{"formula": "(001)-oriented CaZrPd2 surface", "sg": "P4/mmm, No. 123", "xc": "DFT-r2SCAN", "surface energy per unit area [J m⁻²]": 0.9}
{"formula": "(114)-oriented Cu4MnTe4 surface", "sg": "I-42m, No. 121", "xc": "r2SCAN+rVV10", "surface energy per unit area [J m⁻²]": 0.6}
{"formula": "Nb5GaC2", "sg": "Immm", "case": "(001) surface", "xc": "DFT-r2SCAN", "surface energy per unit area [J m⁻²]": 2.0}
{"formula": "Li2CuP", "sg": "P63/mmc", "case": "(0001) surface", "xc": "DFT-r2SCAN", "surface energy per unit area [J m⁻²]": 0.5}
{"formula": "(102)-oriented θ-CuGa2 surface", "xc": "DFT-r2SCAN", "surface energy per unit area [J m⁻²]": 1.0}
{"formula": "(11-22)-oriented Mn5Si3-type Nb5Si3 surface", "xc": "DFT-r2SCAN", "surface energy per unit area [J m⁻²]": 2.1}
{"formula": "(111)-oriented Pt5Se8 surface", "sg": "F-43m, No. 216", "xc": "DFT-r2SCAN", "surface energy per unit area [J m⁻²]": 0.6}
{"formula": "NbMnSi", "sg": "P-62m", "case": "(10-11) surface", "xc": "DFT-r2SCAN", "surface energy per unit area [J m⁻²]": 2.5}
{"formula": "(001)-oriented CsYSe4 surface", "sg": "P4/nbm, No. 125", "xc": "DFT-r2SCAN", "remark": "may be polar", "surface energy per unit area [J m⁻²]": 0.8}
{"formula": "(211)-oriented orthorhombic Ba2In2O5 surface", "xc": "r2SCAN+rVV10", "surface energy per unit area [J m⁻²]": 1.2}
{"formula": "(210)-oriented Cu4Al surface", "sg": "P213, No. 198", "xc": "DFT-r2SCAN", "surface energy per unit area [J m⁻²]": 1.8}
{"formula": "CsAu2Bi2", "sg": "C2/m", "case": "(103) surface", "xc": "r2SCAN+rVV10", "surface energy per unit area [J m⁻²]": 0.4}